Simulation summary

compound & symmetry & case & method & remark & result \\
\hline
a-SiO$_{2}$ with 2.1 OSiMe3/nm² and 2.1 OH/nm² & - & etch step (*O)3Si(OH) + HF(g) + H2O(g) → (*O)3SiF + H2O(g) + H2O(g) (HF replacing OH, with H2O as the proton's relay), at the Si atom initially coordinated to four O atoms at 1.60, 1.61, 1.62 and 1.65 Å, breaking the 1.62 Å bond, 1.45 nm² supercell & r²SCAN+rVV10 & one patch of a glass that a learned potential made; one site of one small amorphous model & vacuum-referenced highest occupied eigenvalue of the slab prior to the step -7.00 eV; energy of the lowest unoccupied state of the initial slab, referenced to vacuum -1.40 eV; slab HOMO energy vs. vacuum after reaction, with any gas-phase product removed -6.78 eV; vacuum-referenced energy of the slab's lowest unoccupied state after reaction and desorption of any volatile product -1.24 eV \\
In-Ga-Zn oxide (amorphous, 3:1:2 metal atomic ratio) & - & In atom (with a share of the trapped electrons; neighbours O at 2.08, 2.09, 2.14 and 2.14 Å; H at 1.98 Å; nearest metal Zn at 3.11 Å; 1.98 Å from the defect) at an O vacancy with one H 3.3 Å away (charge -1; as H on metal; the missing O was bonded to 3 In and 1 Zn; the metals nearest to the vacant site are In at 1.7 Å, In at 2.1 Å, In at 2.5 Å, In at 2.7 Å and Zn at 3.7 Å) & r2SCAN & a learned potential made the glass; it may ionize in a larger cell; metals trap two of the electrons, and in HSE06 such forms are almost never as stable as charge +1 & increase in s-electron count within the atomic sphere relative to the same atom without the defect 0.06 \\
(30$\bar{3}$4)[1$\bar{2}$10] symmetric tilt grain boundary of hcp Zr & - & - & LAK + Landauer transport & the same calculation in r2SCAN missed its lab check & specific resistance (resistance × area) 3.21 fΩ m²; mean electron reflection probability 61.8 %; G/A (Landauer) 0.1924 ×10¹⁵ S/m² \\
HCOOH* → HCOO* + H* on Mo(321) already carrying 7.2 × 10¹⁴ Cl adatoms/cm² & - & supercell area of 1.11 nm² & harmonic transition-state theory on RPBE//rev-vdW-DF2 & the layer rearranges into a higher form than its reference, and a lower one may exist; the reactant is unbound in this method, so this means little & log10 of the rate constant of the forward reaction in s⁻¹ at 200 °C 13.0; log10 of the rate constant of the forward reaction in s⁻¹ at 300 °C 13.1; log10 of the rate constant of the forward reaction in s⁻¹ at 400 °C 13.1 \\
aqueous-phase B–N bond cleavage of B(NH$_{2}$)$_{2}$–NHB(NH$_{2}$)$_{2}$ by molecular HF (cluster model of boron nitride) & - & explicit solvation by 3 further H2O, 1 mol dm⁻³ etchant, by an associative mechanism & ωB97M-V/SMD//B3LYP-D4 & this method missed its lab check; in ωB97M-V/SMD it lies below a neighboring minimum, so is no barrier from that side & Gibbs free energy of the second transition state (H transfer) relative to the separated reactants at 25 °C 25.6 kJ/mol; Gibbs free energy of TS3 (H transfer) relative to the separated reactants at 25 °C 23.0 kJ/mol \\
exchange reaction TiHCl$_{3}$(g) + AlH$_{3}$(g) → TiH$_{2}$Cl$_{2}$(g) + AlH$_{2}$Cl(g) & - & - & PBE0-D3(BJ)//ωB97X-D3(BJ) & not checked against measurements & Δ$_{r}$H(298 K) 35.6 kJ/mol \\
ordered Mg$_{0.5}$Zn$_{0.5}$Se & #115 & bismuth at the selenium position (Bi$_{Se}$), atomically ordered alloy & r²SCAN+rVV10 with HSE06 band edges & a further charge may be stable; this method missed its lab check & maximum stable charge state, q$_{max}$ 3 e; lowest stable charge state -1 e \\
Si$_{3}$H$_{8}$* → SiH$_{3}$SiHSiH$_{3}$* + H* on the Ni-terminated (100) surface of δ-Ni$_{2}$Si (b < a < c setting) with 5.7 CO/nm² preadsorbed & - & supercell area of 1.05 nm² & rev-vdW-DF2 & - & Si-H bond length in the transition state (breaking bond) 1.74 Å; ν‡ (magnitude of the imaginary frequency, fixed slab) 97 cm-1; net charge on the adsorbate at the saddle point (Bader partitioning) 0.14 e; ΔZPE‡ (forward) -0.02 eV \\
Co (cobalt) & #225 & B step (close-packed, with a triangular microfacet) on the (111) surface, Co atom coordinated by 9 atoms within 2.94 Å, non-reconstructed (331) vicinal with single-height steps separating terraces of width 5.0 Å & PBEsol & - & outward relaxation perpendicular to the vicinal surface relative to the bulk-terminated position -0.03 Å; mean bond strain with respect to the bulk crystal -1.2 %; occupied d-band center relative to the Fermi level -2.12 eV; site-resolved magnetic moment 1.73 μ_B \\
h-BN & P63/mmc & B on N's site next to O on N's site, at the measured lattice, charge -1, atom: B with 4 B at 1.54 to 1.94 Å, part of the defect & r2SCAN & - & B Bader charge q (ground state) 0.79 e; defect-induced change in the Bader charge on boron -1.43 e \\
reaction Pt(CH3)2(CO)2* → Pt(CH3)(CO)2* + CH3* on Si-terminated PtSi(011) (axes b < a < c) precovered with 15.8 Si per nm² & - & supercell area of 1.58 nm² & harmonic transition-state theory on rev-vdW-DF2 & this method missed its lab check on clean surfaces' barriers; the barrier may be too high, as the path starts above the reactants' lowest state; the surface itself rearranges; the search may have missed a lower arrangement of the layer; may be too fast, as any rise to the separated fragments isn't counted & log10 of the reaction probability per gas-surface collision at 300 °C -2.1 \\
a-GaZnO (Ga:Zn = 1:2) & - & Zn atom (bonded to 4 O; to 5 O without the defect; 2.27 Å from the defect) at an O vacancy holding one H (charge +1; as H on metal; the missing O was bonded to 1 Ga and 3 Zn; nearest metals Zn at 1.7 Å, Zn at 2.3 Å, Zn at 2.5 Å, Zn at 2.6 Å and Ga at 3.3 Å) & HSE06 on r²SCAN geometries & such values missed their lab check; a learned potential made the glass; includes a lasting rearrangement of the glass & ⁶⁷Zn NQCC (C_Q) 17.0 MHz \\
a free-standing (011) film of 12 cation layers cut from polar orthorhombic (Pca21) ZrO2 & - & polar axis c, with 3 H2O taken up on each face and 1 × (H⁺ taken off on the positive face and H⁺ added on the negative face) per 38 Å² cell & r²SCAN+rVV10 & not checked against measurements; the bare film is only metastable; some molecules are loosely bound and turn easily; sensitive to the arrangement of H & change in ionization potential relative to the bare film (from the bulk VBM, averaged over both surfaces) -0.12 eV \\
one He atom on free-standing graphene with a trivacancy & - & - & HSE06-D3(BJ) on r²SCAN+rVV10 geometries & r2SCAN+rVV10 missed its lab check on the few such cases measured; partly strain, at r2SCAN+rVV10's lattice constant & ΔE (free gas → permeation TS) 1.34 eV \\
a-InGaO (In:Ga = 2:1) & - & O atom (bonded to 3 In and 1 Ga; 3.79 Å from the defect) at interstitial H (charge -1; as a hydroxyl; nearest metals In at 2.5 Å, In at 2.7 Å, In at 2.7 Å, In at 2.7 Å and In at 2.8 Å) & LAK on r²SCAN geometries & such values missed their lab check; a learned potential made the glass; metals trap two of the electrons, and in HSE06 such forms are almost never as stable as charge +1; includes a lasting rearrangement of the glass & ¹⁷O NMR quadrupolar coupling parameter C_Q -2.38 MHz \\
Ge(111):H with one H on every top-layer Ge atom, after uptake of 4.8 HCl per nm² & - & 1.25 nm² supercell & r²SCAN+rVV10 & a rebuilt layer, which a real surface needn't reach; from a provisional projection & ICOHP_avg before modification (unbroken backbonds to Ge neighbors, lifted surface Ge coordinated to 1 added Cl) -5.29 eV; average ICOHP of the intact back bonds to Ge after modification, for a lifted surface Ge atom bonded to 1 added Cl -5.25 eV \\
4H-SiC & P63mc & B on C's site next to Ga on Si's site, 4H polytype, charge -1, spin 1/2, on the hexagonal site of Si and the quasi-cubic site of C, about Cs symmetry, nucleus: Si with 3 C at 1.89 to 1.90 Å and 1 B at 1.91 Å, 1.91 Å from the atom with the most spin, mean of 2 alike & DD-PBE0 on HSE06 geometries & - & spin density integrated over the atom's Voronoi cell 0.019 electrons \\
(100) LiF & - & ligand transfer F* + Hacac → acac* + HF, which hands acac to a top Li atom (originally bonded to 5 F), 1.18 nm² supercell & ωB97M-V//r²SCAN+rVV10 & not checked against measurements & adsorption energy before reaction (negative if bound) -0.65 eV \\
Ir(CH$_{2}$CHCHCH$_{2}$) on Ir(100) & - & - & rev-vdW-DF2 & - & shortest bond from adsorbate Ir to surface Ir 2.50 Å; shortest C–Ir bond length between adsorbate and surface 2.12 Å; r$_{max}$(Ir–C), adsorbate-internal bonds 2.15 Å; maximum C–C bond distance in the adsorbate 1.49 Å \\
Sc in place of one Ta atom 3.3 Å below the N-terminated ε-TaN(10-11) surface & - & - & RPBE on rescaled rev-vdW-DF2 geometries & the same calculation in rev-vdW-DF2 missed its lab check on pure metals & substitution energy E$_{sub}$ (Sc on the Ta site, elemental solid reference states) -0.37 eV \\
ordered Hf$_{0.5}$Zr$_{0.5}$O$_{2}$ & #7 & silver at the hafnium position (Ag$_{Hf}$), M$_{tot}$ = 1 μ_B at q = 0, M$_{tot}$ = 0 μ_B at q = -1 & HSE06 & such barriers missed their lab check, and real ones can be far lower & Marcus barrier for conduction-band electron capture by the 0 charge state 2.39 eV \\
HfSi(210) surface reaction SiCl$_{2}$* → SiCl* + Cl* (Si-terminated slab, cell edges b < c < a) & - & - & r²SCAN+rVV10//rev-vdW-DF2 & the same calculation in rev-vdW-DF2 missed its lab check & activation energy from the adsorbed reactant 0.17 eV; E$_{a}$,app (from the gas-phase reactant) -2.68 eV \\
bixbyite In2O3 & Ia-3 & Mo on In's site next to Si on In's site, charge +2, spin 1, on the In site with 6 O at a mean 2.19 Å and the In site with 6 O at a mean 2.19 Å, about C1 symmetry, nucleus: Mo with 6 O at 1.92 to 2.27 Å, part of the defect and with the most spin & r²SCAN on HSE06 geometries & not checked against measurements & C$_{Q}$(⁹⁵Mo) 6.60 MHz \\
monoclinic gallium oxide & - & iron-aluminum pair (Fe$_{Ga}$–Al$_{Ga}$), charge 0, spin 5/2, on the Ga site with 6 O at a mean 2.00 Å and the Ga site with 6 O at a mean 2.00 Å, about C1 symmetry, nucleus: O with 2 Ga at 1.87 to 2.01 Å, 1 Al at 2.00 Å and 1 Fe at 2.13 Å, 2.13 Å from the atom with the most spin & HSE06 & - & integrated p spin density inside the atomic PAW sphere 0.057 electrons \\
In-Ga-Zn oxide (amorphous, 1:3:6 metal atomic ratio) & - & Ga atom (with a share of the trapped electrons; neighbours O at 1.84, 1.87 and 1.90 Å; nearest metal In at 2.63 Å; 1.93 Å from the defect) at an O vacancy (charge 0; the missing O was bonded to 1 In, 1 Ga and 2 Zn; nearest metals In at 1.6 Å, Ga at 1.9 Å, Zn at 2.1 Å, Zn at 2.1 Å and Zn at 3.5 Å) & LAK ΔSCF on r²SCAN geometries & not checked against measurements; a learned potential made the glass & Ga 2p binding energy relative to the average for gallium in the defect-free film -0.07 eV \\
bare m-HfO$_{2}$($\bar{1}$11) surface & - & surface Hf atom (bonded to 6 O, and to N of the adsorbate; 0.8 Å below the adsorbate-free surface's top heavy atom; one of 2 alike) beside intact adsorbed Ta(NMe2)5, areal coverage of 0.76 per square nanometer & HSE06 ΔSCF on r²SCAN+rVV10 geometries & its lab check passed, but had no case like this; partly dissociated, with a bond stretched by over 18%; its calibration, in a metal, may not carry over; less sure for a transition metal in a compound & E$_{B}$(Hf 4f7/2) (adsorbate-free surface E$_{vac}$ = 0, calibrated to one experimental line) 21.44 eV \\
O vacancy near the interface of orthorhombic Hf$_{0.5}$Zr$_{0.5}$O$_{2}$(100) on amorphous Al$_{2}$O$_{3}$ & - & distance to interface 1 = 1.3 Å, in a-Al$_{2}$O$_{3}$, Al coordination number 3 & HSE06 & one site in one model; a metastable level; includes a wider rearrangement of the stack; not converged with the cell's size; a lower structure may be missing; this method missed its lab check & (+2/+1) charge transition level above the VBM of orthorhombic Hf$_{0.5}$Zr$_{0.5}$O$_{2}$ 4.41 eV; (+2/+1) charge transition level relative to the o-Hf$_{0.5}$Zr$_{0.5}$O$_{2}$ CBM, measured downward 1.16 eV; thermodynamic charge-state transition energy (+2/+1) measured from the valence band top of amorphous Al$_{2}$O$_{3}$ 4.03 eV; (+2/+1) charge transition level below the CBM of amorphous Al$_{2}$O$_{3}$ 1.41 eV \\
InAlP$_{2}$ (P-4m2) doped with tin to 6.8×10²⁰ cm⁻³ (6.25% of the aluminum sites) & - & long-range-ordered alloy, regularly spaced neutral dopants, constrained to the pristine r2SCAN cell, no SO coupling & r2SCAN & not checked against measurements; its carriers are neither clearly free nor bound & calculated average position of the spin-majority impurity-derived gap band with respect to the valence band top 1.79 eV; calculated lower edge of the majority-spin in-gap impurity band relative to the VBM 1.62 eV; calculated upper edge of the majority-spin impurity band in the gap, measured from the valence band maximum 1.88 eV; in-gap impurity band filling (majority spin) 95 %; percentage tin character of the dopant-induced in-gap band in the majority spin channel 29 %; contribution of the atoms neighboring Sn to the majority-spin in-gap impurity band 45 % \\
GaAs(110) + 4.4 H/nm² (adsorbed on the bare surface) & - & reaction 1/2 H2(g) → H(surface), 1.35 nm² supercell & rev-vdW-DF2//r²SCAN+rVV10 & r2SCAN+rVV10 missed its lab check on metals & average reaction energy from zero to this coverage -0.06 eV; average reaction energy from 3.0 per nm² to this coverage -0.12 eV \\
a-InZnO (In:Zn = 1:5) & - & O atom (bonded to 2 In and 2 Zn; 3.08 Å from the defect) at interstitial H (charge +1; as a hydroxyl; nearest metals Zn at 2.2 Å, Zn at 2.3 Å, Zn at 2.4 Å, Zn at 2.5 Å and Zn at 2.6 Å) & LAK on r²SCAN geometries & such values missed their lab check; a learned potential made the glass & ¹⁷O NMR quadrupolar coupling parameter C_Q 2.20 MHz \\
Si–O bond-breaking reaction of SiF$_{3}$-OSiH$_{3}$ (SiO$_{2}$ cluster model) in water with NH$_{2}$OH as the O-nucleophile & - & explicit solvation by 3 further H2O, 1 mol dm⁻³ etchant, by an associative mechanism & ωB97M-V/SMD//B3LYP-D4 & this method missed its lab check & electronic energy of the exit-channel complex relative to the separated-reactant asymptote -71.7 kJ/mol \\
NiSi$_{2}$ (nickel disilicide) & #225 & cubic fluorite phase, [100] tensile loading, zero lateral and shear stresses & r2SCAN & this method missed its lab check; in r2SCAN an instability sets in before the peak & ideal tensile strength (first maximum of the true stress) 32.4 GPa; ideal strength to Young's modulus ratio 0.363 \\